DFT results

crystal & space group & system & measured & theory & result \\
\hline
PtSe$_{5}$SF$_{2}$ & P1, triclinic & - & - & rev-vdW-DF2 & cell volume per atom 22 Å^3/atom \\
MgUSr$_2$O$_6$ & Fm$\bar{3}$m & - & - & PBEsol+U & hole effective mass (harmonic mean over directions) 3.278 m0; G$_{VRH}$ 57.17 GPa; Hill Young's modulus E$_{H}$ 148.1 GPa; C$_{11}$ 202.2 GPa; C$_{12}$ 79.20 GPa \\
LaNiO$_{6}$Br & P312, trigonal & all spins aligned parallel & - & GGA-PBEsol & max. atomic spin moment m$_{s}$ 1.469 μB \\
AgZn$_{2}$GaO$_{4}$ & C2, monoclinic & - & - & HSE06 & calculated bandgap 1.7 eV \\
GaVO$_{4}$ & Cmcm, orthorhombic & - & - & r²SCAN & hole effective mass (harmonic mean over directions) 1.798 m0 \\
BaCrPO$_{6}$ & P312, trigonal & - & - & PBE0 & total magnetic moment per atom 0.1 μB per atom \\
Sn$_{3}$Ge$_{2}$SiN$_{8}$ & R3m, rhombohedral & - & - & DSH & calculated E$_{g}$^dir 2.286 eV \\
TaB & Fm-3m & - & TaB (Cmcm): density 14.3 g/cm³ & r²SCAN & theoretical density 13.23 g/cm³; mean NN distance 2.292 Å; lattice constant a 4.584 Å; mean distance between the boron site and the 6 closest atoms 2.292 Å \\
ZrNbPt$_{2}$Pd$_{4}$ & P4/mmm, tetragonal & - & - & SevenNet-0 (machine-learned potential) & bulk modulus B 203 GPa \\
WPd$_{2}$Pt & I4/mmm, tetragonal & - & - & PBEsol+DMFT & max. long-lived d moment (PM state) 0.010 μB; largest instantaneous d-shell magnetic moment 0.788 μB; quasi-particle mass in units of the bare band mass 1.010 \\
Ta3Co4Ag & P3m1 & - & - & GGA-PBEsol & theoretical density 13.01 g/cm³; mean NN distance 2.532 Å; lattice constant a 2.751 Å; lattice constant c 17.27 Å; mean distance between the tantalum site and the 12 closest atoms 2.794 Å \\
CaAg$_{2}$CuF$_{8}$ & I$\bar{4}$, tetragonal & - & - & GGA-PBEsol & total magnetic moment per atom 0.0 μB per atom \\
Ba$_{3}$SnO$_{5}$ & P$\bar{4}$3m, cubic & - & - & HSE06 & formation energy -2.4 eV per atom \\
Cd3SnS2Se2 & Pmm2 & - & - & MACE-MPA-0 (machine-learned potential) & formation energy -0.5 eV per atom \\
HgBe$_{7}$S$_{5}$Se$_{3}$ & P3m1, trigonal & - & - & GGA-PBEsol & hole effective mass (harmonic mean over directions) 0.697 m0; 50th-percentile optical transition energy 6.480 eV \\
InGa$_{4}$AlP$_{6}$ & Pmm2, orthorhombic & - & - & GGA-PBEsol & calculated E$_{g}$^dir 1.414 eV \\